PBEsol run on InLiK2Br2Cl4 [P1] (remark: doubtful) finished: harmonic mean of the directional hole effective masses = 6.759 m_e
rVV10 run on Ga2S2BrI [Pmm2] (remark: doubtful) finished: harmonic mean of the directional hole effective masses = 0.477 m_e
PBEsol run on Cd2MgF6 [P-31m] finished: harmonic mean of the directional hole effective masses = 1.843 m_e, Voigt–Reuss–Hill shear modulus = 30.91 GPa, E_VRH = 82.72 GPa, elastic modulus C11 = 139.2 GPa, elastic modulus C12 = 77.19 GPa
LDA run on AlYBa2O5 [Imma] (remark: doubtful) finished: harmonic mean of the directional hole effective masses = 0.794 m_e